Calculated properties

When In1 N2 Sc1 (space group R-3m, rhombohedral) (uniaxially strained by +0.75% along [0001]) is calculated with DFT-PBE, the lowest optical phonon at the zone centre (negative if imaginary) is 120.8 cm⁻¹ and the mean electronic relative permittivity is 9.289. We ran PBE+D3(BJ) on 1T-SnSe2 (space group P-3m1) (+2% uniaxial strain along [1-100]) and found that its lowest optical phonon at the zone centre (negative if imaginary) is 123.9 cm⁻¹. When tetragonal SrHfO3 (space group I4/mcm) is calculated with DFT-r2SCAN, the lowest optical phonon at the zone centre (negative if imaginary) is -74.88 cm⁻¹. When wurtzite AlSb (-1% equibiaxial strain in (11-20)) is calculated with DFT-PBEsol, the lowest optical phonon at the zone centre (negative if imaginary) is 41.10 cm⁻¹. We ran SevenNet-l3i5 (machine-learned potential) on Cs2 Pt3 S2 Se2 (space group Fmm2, orthorhombic) (uniaxially strained by +1.5% along [100]) and found that its lowest optical phonon at the zone centre (negative if imaginary) is 34.82 cm⁻¹. We ran PET-OMat-S (machine-learned potential) on C2 Hf1 Nb1 (space group P4/mmm, tetragonal) (+4.5% equibiaxial strain in (001)) and found that its lowest optical phonon at the zone centre (negative if imaginary) is 162.3 cm⁻¹. When Hg1 I4 Zn1 (space group P-4m2, tetragonal) is calculated with PBE+D3(BJ), the lowest optical phonon at the zone centre (negative if imaginary) is 14.55 cm⁻¹ and the mean electronic relative permittivity is 5.375. We ran DFT-PBEsol on PbCdSeTe (space group R3m) and found that its lowest optical phonon at the zone centre (negative if imaginary) is 56.81 cm⁻¹. When Mo2 W1 (space group Fmmm, orthorhombic) (biaxially strained by +1.5% in the (001) plane, cell otherwise fixed) is calculated with SevenNet-l3i5 (machine-learned potential), the lowest optical phonon at the zone centre (negative if imaginary) is 71.68 cm⁻¹. When In2 P1 Sb1 (space group R3m, rhombohedral) (at 8 GPa) is calculated with DFT-PBEsol, the lowest optical phonon at the zone centre (negative if imaginary) is 15.33 cm⁻¹. We ran DFT-PBE on As1 P1 S4 (space group I-4, tetragonal) and found that its lowest optical phonon at the zone centre (negative if imaginary) is 18.11 cm⁻¹. We ran DFT-PBEsol on Br1 F6 Rb1 (space group R-3, rhombohedral) and found that its lowest optical phonon at the zone centre (negative if imaginary) is 45.92 cm⁻¹. We ran DFT-PBEsol on CuAu-I-type Ga2SbAs (-1.6% equibiaxial strain in (100)) and found that its lowest optical phonon at the zone centre (negative if imaginary) is 55.12 cm⁻¹. We ran GFN1-xTB (tight binding) on CaF2-type NiSi2 (uniaxially strained by +1.2% along [001]) and found that its lowest optical phonon at the zone centre (negative if imaginary) is 167.6 cm⁻¹. We ran PET-MAD-S 1.6 (machine-learned potential) on AlB2-type YB2 (+1% equibiaxial strain in (0001)) and found that its lowest optical phonon at the zone centre (negative if imaginary) is 324.4 cm⁻¹. We ran PET-MAD-S 1.6 (machine-learned potential) on Bi1 Mg2 Rb2 Sb1 (space group P4mm, tetragonal) (uniaxially strained by -2% along [001]) and found that its lowest optical phonon at the zone centre (negative if imaginary) is 60.47 cm⁻¹.